First-principles data

With r²SCAN on r²SCAN+rVV10 geometries, we obtain for intact adsorbed MoF6 on bare MgO(100) (coverage 0.71 per nm²) (remark: a bond of the surface opens) an adsorbate-induced vacuum level shift relative to the adsorbate-free surface of 1.02 eV.

Calculations on the elementary step HCOOH(ad) → CHOH(ad) + O(ad) on acac-modified Ru(0001) (ligand density 2.5 nm⁻²) (1.59 nm² cell, acac: acetylacetonate) with rev-vdW-DF2 (remark: this method missed its lab check on clean surfaces' barriers; the clean surface's cell may differ in width) yield a change in transition-state energy from the clean surface, with both energies relative to the gas of 0.31 eV.